{"formula": "N_O-H complex near the amorphous Al2O3/bixbyite In2O3(001) interface", "case": "located in bixbyite-type In2O3 at a distance of 2.5 Å from interface 1", "xc": "hybrid DFT (HSE06)", "remark": "one site in one model; includes a wider rearrangement of the stack; the passivant doesn't stay bonded at the defect; not checked against measurements", "H binding energy at fixed charge state q = +3 (free-atom reference, positive = bound) [eV]": 2.45}
{"formula": "fluorinated bixbyite-phase In2O3(111), surface F density 10.1 nm⁻²", "case": "etch step *InF3 + *O + HF(g) + H2O(g) → *InF3-F + *O-H + H2O(g) (HF splitting its H-F bond over InF3 and O, with H2O as the proton's relay), at a site with one In that starts bonded to O at 2.09, O at 2.17, O at 2.29, F at 2.11, F at 2.16 and F at 2.24 Å, 1.78 nm² cell", "xc": "r2SCAN+rVV10", "remark": "not checked against measurements; a higher saddle may lie on the way; a lower path may exist; a surface atom is also pulled from its site; the surface has many forms, and lower ones may exist", "E_act (adsorbed reactants → TS) [eV]": 1.30, "transition-state energy minus the sum of the isolated reactant energies [eV]": -0.67, "reverse barrier from the adsorbed products [eV]": 0.74, "overall activation energy (maximum energy rise from any state to any later state, desorption included) [eV]": 1.65}
{"formula": "surface dissociation step CH3C(CH)O* + * → CH2C(CH)O* + H* on Al/Ru-terminated RuAl(110)", "xc": "harmonic transition-state theory on optB88-vdW//rev-vdW-DF2", "remark": "the same calculation in rev-vdW-DF2 missed its lab check on barriers", "log10 k_fwd (s⁻¹) at 200 °C": 6.1, "log10 k_fwd (s⁻¹) at 300 °C": 7.2, "log10 k_fwd (s⁻¹) at 400 °C": 8.1, "base-10 logarithm of the per-site reverse rate constant in s⁻¹ at 300 °C and unit coverages": 6.7}
{"formula": "subsurface interstitial H under the TiN(100) surface", "case": "1.4 H atoms/nm², most stable site 2.15 to 4.3 Å deep", "xc": "rev-vdW-DF2", "frozen-host frequency of the lowest-lying of the three vibrational modes of the hydrogen atom [cm⁻¹]": 1227, "wavenumber ν̃ of the second highest of three localised hydrogen vibrations in a static lattice [cm⁻¹]": 1341, "H vibrational frequency (highest of three modes, frozen lattice) [cm⁻¹]": 1365}
{"formula": "interstitial H in amorphous In-Si-Zn oxide (In:Si:Zn = 3:1:2)", "case": "145-atom sample no. 2", "xc": "DFT (r2SCAN)", "remark": "a learned potential made the glass; not checked against measurements; the RPA puts such levels lower in energy", "level depth E_C − ε(+1/-1) with each charge at its own most stable site (charge -1 limited to the hydride form) [eV]": -0.90, "CTL (+1/-1) depth from the CBM, most stable site at each charge [eV]": -0.79}
{"formula": "oxidation in aqueous solution of the Si-Si bond in SiH(OH)-Si on an edge of a ten-silicon-atom cage capped with H, mimicking a (100) face, by H2O2 together with HF", "case": "multi-step oxidation pathway, 3 extra explicit waters, 1 mol L⁻¹ pre-associated etchant", "xc": "ωB97M-V/C-PCM//B3LYP-D4", "remark": "this method missed its lab check", "ΔG‡(25 °C, largest rise from reactants or any earlier minimum) [kJ mol⁻¹]": 75.2, "log₁₀(k_TST/s⁻¹) per bond (25 °C, [preassociated etchant] = 1 M)": -0.4}
{"formula": "gas-phase reaction Rh(Me-amd)(CO)2 → Rh(Me-amd)(CO) + CO", "case": "Me-amd: N,N'-dimethylacetamidinato", "xc": "a collision-limit estimate on CCSD(T)//PBE0-D3(BJ)", "remark": "not checked against measurements", "common logarithm of an upper bound on the high-pressure-limit rate constant in s⁻¹ at 300 °C": -1.1, "common logarithm of an upper bound on the high-pressure-limit rate constant in s⁻¹ at 400 °C": 1.8}
{"formula": "wurtzite ZnO", "sg": "P63mc", "case": "Au on Zn's site, charge +1, Au relaxed off the site, no free-carrier scattering, 1e20 defects/cm³, averaged over directions", "xc": "PBEsol (partly with r2SCAN force constants) + T-matrix and Boltzmann transport", "remark": "the same calculation in r2SCAN missed its lab check on dopants that give free carriers; the defect's scattering is probably a little low; sensitive to a small gap between the defect's levels", "lattice thermal conductivity at 300 K with defect scattering from force-constant changes only [W/m-K]": 35.6}
{"formula": "bare monoclinic HfO2(001)", "case": "surface O atom (bonded to 2 Hf, and to O of the adsorbate; 0.3 Å below the adsorbate-free surface's top heavy atom) beside adsorbed atomic O, coverage 0.95 per nm²", "xc": "r2SCAN+rVV10", "remark": "the surface is metastable, as it has a lower form", "min. O-Hf bond distance [angstrom]": 2.23, "maximum O–Hf bond length [angstrom]": 2.24, "O–O_ads bond length [angstrom]": 1.49}
{"formula": "GaN", "case": "N-Si pair (N_{i}–Si_{Ga}), charge +1, Cs symmetry, local vibrational mode: the 7th highest of 11, mostly of atoms other than the defect's N and Si, in a phonon gap", "xc": "DFT (r2SCAN)", "fractional contribution to the mode's kinetic energy from the larger contributor of 2 nitrogen atoms 1.78 Å from the defect's silicon": 0.31, "fraction of the mode's kinetic energy on an N atom 1.78 Å from the defect's Si (smaller fraction of 2 such atoms)": 0.29, "fraction of the mode's kinetic energy on one N atom 1.76 Å from the defect Si atom": 0.28}
{"formula": "second transition state in the aqueous cleavage of the Si-N bond of Si(OH)3-NH2 (a silicon nitride cluster model) by F⁻", "case": "6 further explicit waters, etchant at 1 mol/L, associative path; at this point: Si-N breaks", "xc": "ωB97M-V/SMD//B3LYP-D4", "bond order (Wiberg) of the Si–N linkage to the departing fragment": 0.25, "partial charge on the central Si from IAO population analysis [e]": 1.87, "IAO charge on the leaving N [e]": -0.80}
{"formula": "bare β-Si3N4(10-10)", "case": "C atom (bonded to 3 H and C; C-C 1.52 Å) of intact adsorbed ZnEt2, coverage 0.76 per nm²", "xc": "HSE06 ΔSCF on r2SCAN+rVV10 geometries", "remark": "its lab check passed, but had no case like this; at best metastable, as a reacted form is lower", "BE(C 1s) relative to E_vac of the surface prior to adsorption (single-line experimental calibration) [eV]": 289.97}
{"formula": "the reaction Ni(tmeda)Cl2* → Ni(CH3N(CH2)CH2CH2N(CH3)CH3)Cl2* + H* on Al/Ni-terminated NiAl(110)", "case": "tmeda: tetramethylethylenediamine", "xc": "harmonic transition-state theory on rev-vdW-DF2", "remark": "this method missed its lab check on barriers; the barrier may be too low, as DFT didn't follow the whole path", "base-10 logarithm of the per-site reverse rate constant in s⁻¹ at 300 °C and unit coverages": -2.1}
{"formula": "reaction Si2H6* → 2 SiH3* on Ni/Si-terminated NiSi(111) precovered with 1.9 Me-amd per nm²", "case": "1.54 nm² cell, Me-amd: N,N'-dimethylacetamidinate", "xc": "harmonic transition-state theory on optB88-vdW//rev-vdW-DF2", "remark": "the same calculation in rev-vdW-DF2 missed its lab check on clean surfaces' barriers; an adsorbed state may be short-lived; the search may have missed a lower arrangement of the layer; the barrier may be far too high, as the top wasn't joined to the reactant; getting through the layer probably has a higher barrier; no saddle, as the path falls straight to the products", "log10 k_fwd (s⁻¹) at 200 °C": 3.4, "log10 k_fwd (s⁻¹) at 300 °C": 4.6, "log10 k_fwd (s⁻¹) at 400 °C": 5.4}
{"formula": "a shorted capacitor of polar (Pca21) Hf0.5Zr0.5O2 (001) between Ni(111) electrodes", "case": "8 cation planes thick, ordered alloy, fcc Ni strained to fit the film, abrupt single-domain model, polarization counted from cubic fluorite", "xc": "r2SCAN+rVV10", "remark": "the same calculation in HSE06 missed its lab check", "electron barrier Φ_e at the interface with negative bound polarization charge [eV]": 1.77, "electron barrier Φ_e at the interface with positive bound polarization charge [eV]": 2.47, "hole barrier Φ_h at the interface with negative bound polarization charge [eV]": 2.85, "hole SBH at the interface on the head side of the polarization vector [eV]": 2.15}
{"formula": "amorphous oxide with a metal composition of In:Ga:Zn = 4:1:1", "case": "O atom (bonded to 3 In and 1 Zn at 2.15 to 2.24 Å), pristine structure from quench run 6", "xc": "r2SCAN with semicore states", "remark": "such values missed their lab check; a learned potential made the glass", "¹⁷O quadrupole coupling C_Q (eQV_zz/h) [MHz]": -0.93}
{"formula": "GaMe3 adsorbed on bare tetragonal W2N(001), of the β-Mo2N type", "case": "coverage 0.68 per nm², reacted: split into GaCH3 (on W) and 2 × CH3 (on W), 2 Ga-C bonds opened", "xc": "rev-vdW-DF2", "remark": "the same calculation in r2SCAN+rVV10 missed its lab check; the surface is metastable, as it has a lower form; other products may be lower", "E_ads for reactive adsorption from the gas phase (negative if exothermic) [eV]": -3.14}
{"formula": "anatase (TiO2)", "case": "Y-N pair (Y_{Ti}–N_{O}), charge -1, spin 1/2, about C2v symmetry, nucleus: O with 2 Ti at 1.85 to 1.93 Å and 1 Y at 2.14 Å, 2.73 Å from the atom with the most spin, mean of 2 alike", "xc": "hybrid DFT (HSE06)", "remark": "this charge is never the stable one", "¹⁷O principal hyperfine coupling constant (smallest in magnitude) [MHz]": -0.49, "¹⁷O A-tensor eigenvalue of intermediate magnitude [MHz]": 0.87, "¹⁷O principal hyperfine coupling constant (largest in magnitude) [MHz]": -1.45, "core-polarization contribution to the ¹⁷O isotropic hyperfine coupling constant [MHz]": 0.64}
{"formula": "structurally rearranged, initially clean (001) face of monoclinic ZrO2 with 5.6 oxygen atoms per square nanometer each replaced by 2 Br", "case": "1.07 nm² surface cell", "xc": "r2SCAN+rVV10", "remark": "a rebuilt layer, which a real surface needn't reach; from a provisional projection", "mean ICOHP of the intact Zr–O back bonds before modification, for surface Zr bonded to 2 Br of the added atoms [eV]": -4.15, "average Zr-O back-bond ICOHP after surface modification (unbroken bonds, surface Zr with 2 added Br) [eV]": -4.38}
{"formula": "amorphous oxide with a metal composition of In:Ga:Zn = 2:3:1", "case": "O atom (bonded to 1 In, 2 Ga and 1 Zn; to 2 In and 2 Zn without the defect; 2.87 Å from the defect) at interstitial H (charge -1; as H on metal; nearest metals Zn at 1.7 Å, Zn at 2.0 Å, In at 2.4 Å, In at 2.8 Å and Ga at 3.6 Å)", "xc": "DFT (r2SCAN)", "remark": "such values missed their lab check; a learned potential made the glass; usually not the lowest form at this charge; includes a lasting rearrangement of the glass", "¹⁷O quadrupole coupling C_Q (eQV_zz/h) [MHz]": 3.85, "electric-field-gradient (EFG) asymmetry η": 0.66}
{"formula": "amorphous oxide with a metal composition of In:Ga:Zn = 2:1:1", "case": "Ga atom (bonded to 4 O; 2.97 Å from the defect) at interstitial H (charge -1; as a hydroxyl; nearest metals Ga at 2.4 Å, In at 2.5 Å, Ga at 2.7 Å, Zn at 2.7 Å and In at 2.7 Å)", "xc": "DFT (r2SCAN)", "remark": "such values missed their lab check; a learned potential made the glass; metals trap two of the electrons, and in HSE06 such forms are almost never as stable as charge +1; includes a lasting rearrangement of the glass", "⁷¹Ga quadrupole coupling constant (C_Q) [MHz]": -17.5, "electric-field-gradient (EFG) asymmetry η": 0.40}
{"formula": "Al/P co-substituted HfO2 (monoclinic, P21/c) with cation fractions of 3.12% and 3.12%, respectively", "case": "cell and ions relaxed to zero stress, single Hf30AlPO64 SQS cell", "xc": "hybrid DFT (HSE06)", "remark": "not checked against measurements", "shortest cell edge in the pseudocubic setting [angstrom]": 5.114, "intermediate pseudo-cubic cell parameter [angstrom]": 5.135, "longest pseudocubic lattice constant [angstrom]": 5.329}
{"formula": "reaction Ru(Me-amd)2(CO)2* + H* → Ru(Me-amd)(CO)2* + HMe-amd* on Ru/Si-terminated CsCl-type RuSi(110)", "case": "HMe-amd: N,N'-dimethylacetamidine, Me-amd: N,N'-dimethylacetamidinate", "xc": "rev-vdW-DF2", "remark": "this method missed its lab check; the saddle is only one stage's, and another may be higher; the barrier may be far too high, as the path may not begin at the reactant's lowest pose; DFT didn't follow the whole path", "activation barrier from reactants adsorbed at infinite separation [eV]": 0.72}
{"formula": "OH-terminated α-cristobalite SiO2(101) with 4.9 single Si-OH groups per nm²", "case": "band of the bend of OH bonded to Hf (the lower in wavenumber of 2 such; one mode per cell) at the reacting site after the step O-Hf(NEtMe)(OH)2* + H2O → O-Hf(OH)3* + HNEtMe (earlier: Hf(NEtMe)4 binds at O-H and loses NEtMe as HNEtMe, then H2O replaces the grafted group's NEtMe with OH, releasing HNEtMe (twice)), cell area 1.6 nm²", "xc": "rev-vdW-DF2", "remark": "such values missed their lab check in r2SCAN+rVV10; the product may have lower forms; less sure, as it couples to atoms that were held", "harmonic wavenumber [cm⁻¹]": 626}
{"formula": "amorphous GaZnO_x (Ga/Zn = 1/1)", "case": "Zn atom (bonded to 4 O; to 5 O without the defect; 2.14 Å from the defect) at an O vacancy (charge 0; the missing O was bonded to 1 Ga and 2 Zn; nearest metals Ga at 1.5 Å, Zn at 1.8 Å, Zn at 2.1 Å, Ga at 2.8 Å and Ga at 3.3 Å)", "xc": "DFT (r2SCAN)", "remark": "not checked against measurements; a learned potential made the glass; with the core hole its sign may differ", "initial-state Zn 1s core-level binding energy shift relative to the Zn average in the defect-free film [eV]": 0.54, "Zn 1s binding energy shift in the initial-state approximation, relative to the same atom without the defect [eV]": 0.51}
{"formula": "amorphous InGaO_x (In/Ga = 1/2)", "case": "O atom (bonded to 1 In and 2 Ga; 3.00 Å from the defect) at interstitial H (charge -1; as H on metal; nearest metals Ga at 1.7 Å, In at 2.1 Å, Ga at 2.5 Å, Ga at 3.1 Å and Ga at 3.4 Å)", "xc": "DFT (r2SCAN)", "remark": "such values missed their lab check; a learned potential made the glass; usually not the lowest form at this charge", "¹⁷O quadrupole coupling C_Q (eQV_zz/h) [MHz]": 4.07, "electric-field-gradient (EFG) asymmetry η": 0.45}
{"formula": "Ru(CH2CHCHCH2)(CO)3 on Ru(0001) with 7.5 preadsorbed CO per nm²", "case": "surface cell area 1.59 nm²", "xc": "rev-vdW-DF2", "net Bader charge of the adsorbate [e]": -1.01, "adsorbate-induced work function change [eV]": -0.61, "harmonic ν_max of the adsorbate [cm⁻¹]": 3149}
{"formula": "4H-SiC", "sg": "P63mc", "case": "complex of substitutional vanadium on the Si site and substitutional Cl on the C site, 4H polytype, charge 0, spin 1, on the quasi-cubic site of C and the quasi-cubic site of Si, about Cs symmetry, nucleus: Si with 4 C at 1.84 to 1.90 Å, 3.17 Å from the atom with the most spin, mean of 2 alike", "xc": "DD-PBE0 on HSE06 geometries", "remark": "the isotropic part lacks core polarization", "isotropic ²⁹Si hyperfine parameter A_iso [MHz]": -6.65, "anisotropic part b of the silicon-29 hyperfine interaction (where A∥ = a + 2b) [MHz]": -0.59}
{"formula": "amorphous InGaO_x (In/Ga = 1/5)", "case": "Ga atom (bonded to 5 O; 3.72 Å from the defect) at an O vacancy holding two H (charge 0; as two H on metals; the missing O was bonded to 3 Ga; nearest metals Ga at 1.9 Å, Ga at 1.9 Å, Ga at 2.1 Å, Ga at 3.1 Å and Ga at 3.6 Å)", "xc": "DFT (r2SCAN)", "remark": "not checked against measurements; a learned potential made the glass; with the core hole its sign may differ", "initial-state Ga 1s core-level binding energy shift relative to the Ga average in the defect-free film [eV]": 0.27, "Ga 1s binding energy shift in the initial-state approximation, relative to the same atom without the defect [eV]": 0.02}
{"formula": "AlF3", "case": "primary knock-on fluorine atom, α-AlF3, CN = 2 (Al), 176 atoms, 0 K, knock-on ~3° from [-1010], 78° from the closest bond, miss distance 0.2 Å to the F atom 3.4 Å in front, one MD run with 20.6 eV PKA energy", "xc": "r2SCAN molecular dynamics", "PKA kinetic energy at t = 3.11 fs [eV]": 19.82, "PKA kinetic energy at t = 4.67 fs [eV]": 19.01, "PKA kinetic energy at t = 6.25 fs [eV]": 17.98, "PKA kinetic energy at t = 9.51 fs [eV]": 15.49, "PKA kinetic energy at t = 13.91 fs [eV]": 11.04, "PKA kinetic energy at t = 20.28 fs [eV]": 1.69}
{"formula": "Si(100)-(2×1), with one H on each dimer atom", "case": "band of the Si-H stretch of SiH bonded to three Si (one mode per cell) at the reacting site before the step Si-H* + B2H6 → Si-B2H5* + H2, 1.2 nm² cell", "xc": "DFT-PBEsol", "remark": "not checked against measurements", "out-of-plane IR intensity per cell [km/mol]": 14}
{"formula": "Al3Y", "sg": "P63/mmc", "case": "vacancy-C pair (V_{Y}–C_{i})", "xc": "PBEsol + defect scattering theory", "remark": "not checked against measurements; probably only metastable against splitting into two defects; another form has nearly the same energy", "direction-averaged residual resistivity per atomic percent in the dilute limit [μΩ cm per at.%]": 51.8}